* C at the Σ5 (001) twist GB in fcc Cu, ground-state interstitial site, Γ = 1/0.64 atoms/nm²: r2SCAN (remark: this method missed its lab check) segregation energy relative to an interstitial site in bulk Cu (negative = favorable segregation) -0.87 eV